crystal	space group	system	functional	remark	result
Co	P6₃/mmc	suspended (0001)-oriented film, 1.19 nm in thickness,, 6 atomic layers, with 9.6 N atoms/nm² adsorbed in an ordered layer on the top face, 300 K, current along [11-20]	r²SCAN on rescaled PBEsol geometries	not checked against measurements	ballistic conductance per unit width 12.1 G₀/nm; ballistic conductance per unit area 0.779 ×10¹⁵ S/m²; Sharvin conductance per unit area relative to the bulk value 0.734; (σ/τ)/(σ/τ)_bulk at equal constant τ 0.501; majority-spin fraction of the ballistic conductance 49 %
α-Al₂O₃	R3̄c	missing O atom complexed with a Ca-on-Al substitution (VO–CaAl), charge +2, spin 1/2, about C1 symmetry, nucleus: Al with 6 O at 1.83 to 1.97 Å, 1.89 Å from the atom with the most spin	r²SCAN on HSE06 geometries	the isotropic part lacks core polarization	a_iso(²⁷Al) -20.8 MHz; b(²⁷Al) = (A_∥ − A_iso)/2 0.76 MHz
HfO₂ (hafnium oxide)	Pca2₁	H at an interstitial site complexed with a C-on-O substitution (Hᵢ–C_{O}), charge +1, at a 3-fold site of O, C1 symmetry, local vibrational mode: the highest of 4, mainly a stretch of C-H	PBEsol at r²SCAN's lattice	-	harm. freq. 2925 1/cm
atomic H adsorbed on Al-terminated θ-CuAl2(001) precovered with 13.7 H per nm²	-	1.83 nm² cell	RPBE//rev-vdW-DF2	the same calculation in rev-vdW-DF2 missed its lab check on clean surfaces; the surface itself rearranges; may include a further rebuilding of the surface; the clean surface's cell may differ in width	weakening of adsorption relative to the clean surface (positive if weaker) 0.07 eV
aqueous oxidation of the Ge-H bond of Ge(GeH3)3-H (a cluster model of germanium) by H2O2 with F⁻	-	3 further explicit waters, etchant at 1 mol/L, its parts already together, one-step oxidation	ωB97M-V/C-PCM//B3LYP-D4	this method missed its lab check	Gibbs free energy of the reactant complex relative to the separated reactants at 25 °C 37.2 kJ/mol; Gibbs free energy change from the separated reactants to the product complex at 25 °C -313.0 kJ/mol
amorphous In-Zn oxide (In:Zn = 1:1)	-	O atom (bonded to 4 In; 2.95 Å from the defect) at interstitial H (charge -1; as H on metal; nearest metals In at 1.9 Å, Zn at 2.0 Å, In at 2.2 Å, In at 3.0 Å and In at 3.4 Å)	r2SCAN	not checked against measurements; a learned potential made the glass; usually not the lowest form at this charge; includes a lasting rearrangement of the glass; without the cell's charged background, about 0.2 eV higher per unit of positive charge; with the core hole its sign may differ	initial-state O 1s core-level binding energy shift relative to the O average in the defect-free film -0.07 eV; initial-state contribution to the O 1s binding energy shift, referenced to the same atom with no defect present -0.20 eV
β-Si₃N₄	P6₃/m	missing N atom complexed with a C-on-N substitution (VN–CN), on the N site with 3 Si neighbours at a mean 1.74 Å and the N site with 3 Si neighbours at a mean 1.74 Å, net spin 0 μB at charge -2 and 1 μB at charge -3	r2SCAN	the pair isn't bound at some charges	ΔQ (-2/-3) 1.43 amu^½ Å; maximum displacement of any atom between the q = -2 and q = -3 geometries 0.16 Å
reaction Ru(tmm)(CO)3* → Ru(CH2C(CH)CH2)(CO)3* + H* on Al-terminated RuAl(100) precovered with 22.3 Ru per nm²	-	1.61 nm² cell, tmm: trimethylenemethane	rev-vdW-DF2	the program warned about an electronic state; the search may have missed a lower arrangement of the layer	r(C···H) of the scissile bond in the transition structure 1.65 Å; magnitude of the imaginary vibrational wavenumber at the saddle point, slab kept rigid 803 1/cm; Q_ads^TS (Bader, net) -1.43 e; ZPE difference between transition state and initial state -0.14 eV